Computed values

At the rev-vdW-DF2 level, the reaction AlH2(N(CH3)2)* → AlH2* + N(CH3)2* on Al/Ir-terminated IrAl(110) (remark: this method puts whole depositions too far uphill; a bond is so stretched that an adsorbate may be little more than its pieces) shows a reaction energy E_rxn, non-interacting separate adsorbates of 0.72 eV.